First-principles data

crystal  space group  system  method  result
Ti6ZnGa  Pm-3  +3% biaxial strain in the (001) plane  GGA-PBEsol  DOS within ~0.2 eV of E_F 0.938 states/eV per atom; strain energy E_s 19.95 meV atom⁻¹; average of the two in-plane principal stresses (tension taken as positive) 7.274 GPa
Hf3Fe  Cmcm  +3% biaxial strain in the (001) plane, other dimensions held  GGA-PBEsol  DOS within ~0.2 eV of E_F 1.175 states/eV per atom; strain energy E_s 27.85 meV atom⁻¹; average of the two in-plane principal stresses (tension taken as positive) 7.423 GPa
tetragonal RhRuZr6  No. 139  -  HSE  DOS within ~0.2 eV of E_F 0.638 states/eV per atom; polycrystalline shear modulus in the Voigt-Reuss-Hill approximation 58.76 GPa; Young's modulus (Voigt–Reuss–Hill average) 152.7 GPa; second-order elastic constant C11 200.7 GPa; second-order elastic constant C12 111.2 GPa; second-order elastic constant C13 87.29 GPa
orthorhombic Al2Hg2FeMn3  No. 69  keeping the Mn3FeZn2Al2 lattice  GGA-PBEsol  DOS within ~0.2 eV of E_F 0.568 states/eV per atom; spin polarization near the Fermi level -51.68 %; polycrystalline shear modulus in the Voigt-Reuss-Hill approximation 93.14 GPa; Young's modulus (Voigt–Reuss–Hill average) 248.3 GPa; max. atomic spin moment m_s 2.492 Bohr magnetons; Poisson's ratio (Hill) 0.333
monoclinic AlCo3WMo2Ge2  No. 6  -  r²SCAN  DOS within ~0.2 eV of E_F 0.858 states/eV per atom
orthorhombic NbZr3CN3  No. 38  -  HSE  DOS within ~0.2 eV of E_F 0.259 states/eV per atom; polycrystalline shear modulus in the Voigt-Reuss-Hill approximation 169.4 GPa; Young's modulus (Voigt–Reuss–Hill average) 421.3 GPa; Poisson's ratio (Hill) 0.243; longitudinal sound velocity v_l (polycrystalline) 8.202 km/s; shear sound speed (polycrystalline) 4.776 km/s
orthorhombic OsMoNb6  No. 47  -  HSE  DOS within ~0.2 eV of E_F 0.544 states/eV per atom
WAg2Ni2  C2/m  -3% biaxial strain in the (001) plane, other dimensions held  mBEEF  DOS within ~0.2 eV of E_F 0.312 states/eV per atom